1. Sr2SH2 in I4/mmm, no. 139: PET-MAD-S 1.6 (machine-learned potential) bulk modulus K 49 GPa
2. Ga2CuLa in R-3m, no. 166: HSE E_form -0.6 eV atom⁻¹
3. Pd2YGe2 in I4/mmm, no. 139, uniaxial strain ε = +0.5% along [100]: PET-OMat-S (machine-learned potential) (remark: without LO-TO splitting) top zone-centre optical mode 255 cm^-1
4. FeCuI4 in I-4, no. 82: TASK (remark: not the ground state) max. atomic spin moment ms 3.831 Bohr magnetons
5. Zn2Cd2S3Se in Pmm2, no. 25: PET-MAD-S 1.6 (machine-learned potential) mean atomic volume 23 Å³/atom
6. SnHg4Se5 in I4/mmm, no. 139: HSE theoretical band-gap energy 0.0 eV
7. Al3P2As in Imm2, no. 44: GGA-PBEsol directionally averaged hole effective mass (harmonic mean) 0.348 m₀, arithmetic mean of the Voigt and Reuss shear moduli 43.81 GPa, isotropic Young's modulus in the Voigt–Reuss–Hill (VRH) scheme 111.5 GPa, polycrystalline Poisson's ratio ν (Hill average) 0.273, HV (empirical estimate) 6.616 GPa
8. Y2La3Si2O12 in C2/m, no. 12: WC density of states N(E) averaged over approximately EF ± 0.4 eV 0.535 states/eV per atom
9. AlZr2N in R-3m, no. 166: LDA mean atomic volume 16 Å³/atom
10. SrMgGaAl2 in Imm2: SevenNet-l3i5 (machine-learned potential) E_form -0.3 eV atom⁻¹
11. CaLaPt2Zn2 in P-3m1: HSE theoretical band-gap energy 0.0 eV
12. In3AlP4 in I-42m: r²SCAN (remark: without LO-TO splitting) top zone-centre optical mode 416 cm^-1
13. HfGe5N8 in F-43m, no. 216: GGA-PBEsol mean atomic volume 11 Å³/atom
14. AlPt2 in Cmc21, no. 36: HSE bulk modulus K 202 GPa
15. Ru5Ag2 in I4/mmm, no. 139: r²SCAN bulk modulus K 213 GPa
16. R-12 in Fdd2, no. 43, at p = 3 GPa: HSE06+D3(BJ) (remark: without LO-TO splitting) top zone-centre optical mode 1177 cm^-1